r2SCAN meta-GGA run on amorphous InGaZnO4, Ga atom (bonded to 4 O and 1 H; to 4 O without the defect; 1.68 Å from the defect) at interstitial H (charge -1; as H on metal; nearest metals Zn at 1.7 Å, Ga at 1.7 Å, Ga at 3.1 Å, In at 3.4 Å and In at 3.4 Å) (remark: such values missed their lab check; a learned potential made the glass; usually not the lowest form at this charge; includes a lasting rearrangement of the glass; the sign means little, as η is near 1) finished: quadrupole coupling C_Q of ⁷¹Ga = 20.4 MHz, field-gradient asymmetry η = 0.92